DFT results

ordered HfIn0.5Ga0.5 [Amm2, No. 38] by DFT (PBEsol) -> bulk modulus B 116 GPa
GaPd8 [I4/mmm, No. 139] by PET-MAD-S 1.6 (machine-learned potential) -> elastic constant C44 63.68 GPa, ν_H 0.402, aggregate compressional wave velocity V_P 4.317 km s⁻¹, polycrystalline shear wave velocity 1.746 km s⁻¹, Θ_D (elastic) 239.9 K
Ta2ZrC [P6_3/mmc, No. 194], at the lattice parameters of ZrW2C by SCAN+rVV10 -> density of states within about 0.2 eV of the Fermi energy 0.787 states/eV per atom
ordered Hg0.25Zn0.75Se [R3m, No. 160] by DFT (r2SCAN) -> ρ_calc 6.087 g cm⁻³, mean distance to the closest neighbouring atom 2.474 Å, lattice parameter a 4.081 Å, lattice parameter c 40.43 Å, ⟨d⟩ from the Se site to its 4 NNs 2.512 Å